Calculated properties

Crystal, Symmetry, Case, Method, Remark, Defect formation energy [eV]
W₂Ta, Fmmm, "neutral antisite Ta on the W sublattice (Ta_{W}), 36-atom simulation cell, W-rich chemical potentials", PET-MAD-S 1.6 (machine-learned potential), -, 0.0
SnZn₂GeO₆, R3, "neutral O self-interstitial (Oᵢ), relative to the pure elements, supercell of 40 atoms", SevenNet-l3i5 (machine-learned potential), -, 2.3
wurtzite ZnTe, P6₃mc, "neutral Te-site vacancy (V_{Te}), 36-atom simulation cell, Te-rich chemical potentials", PBEsol, -, 3.1
Au₃Sc, P6₃/mmc, "neutral Au-site vacancy (V_{Au}), 24-atom simulation cell, Au-rich chemical potentials", r2SCAN, -, 1.0
ordered W₀.₅Mo₀.₅Te₂, P-6m2, "neutral Mo-site vacancy (V_{Mo}), relative to the pure elements, supercell of 24 atoms", vdW-DF, doubtful: it includes the strain energy of another functional's geometry, 2.4
ordered In₁.₅Al₀.₅O₃, R3, "neutral Al self-interstitial (Alᵢ), relative to the pure elements, supercell of 40 atoms", RPBE+D3, doubtful: it includes the strain energy of another functional's geometry, 1.3
SnSiGe2, R3m, "neutral Ge-on-Si antisite, 28-atom cell, from the pure elements", SevenNet-0 (machine-learned potential), -, -0.1
NbTiSiGe, Cm, "neutral H interstitial defect (Hᵢ), relative to the pure elements, supercell of 32 atoms", PBE, -, 0.8
ordered Sn₀.₅Ge₀.₅Se, Pmc2₁, "neutral antisite Ge on the Sn sublattice (Ge_{Sn}), relative to the pure elements, supercell of 32 atoms", rev-vdW-DF2, doubtful: it includes the strain energy of another functional's geometry, 0.5
SnHgCu₂S₄, I-42m, "neutral Sn-site vacancy (V_{Sn}), relative to the pure elements, supercell of 32 atoms", SCAN, doubtful: it includes the strain energy of another functional's geometry, 3.6
ZrO2, P42/nmc, "neutral Zr vacancy, 24-atom cell, Zr-rich", r2SCAN, doubtful: it includes the strain energy of another functional's geometry, 16.9
Ga₇P₄As₃, R3, "neutral P self-interstitial (Pᵢ), relative to the pure elements, supercell of 42 atoms", LDA, doubtful: it includes the strain energy of another functional's geometry, 3.2
low-temperature Li₃AsO₄, -, "neutral O-site vacancy (V_{O}) (site 3 of 3), relative to the pure elements, supercell of 32 atoms", r2SCAN+D4, doubtful: it includes the strain energy of another functional's geometry, 3.6
chalcopyrite GaCuSe₂, -, "neutral Se self-interstitial (Seᵢ), relative to the pure elements, supercell of 32 atoms", PBEsol, -, 2.1
PdScSb, Imm2, "neutral Sb-site vacancy (V_{Sb}), +0.75% biaxial epitaxial strain on (110) (ordered-phase indexing), 24-atom simulation cell, elemental phases as reference", PET-OMat-S (machine-learned potential), -, 3.8
AlP, Imm2, "neutral Al-site vacancy (V_{Al}), -1% biaxial (110) strain, 32-atom supercell, Al-rich conditions", PBEsol, -, 5.1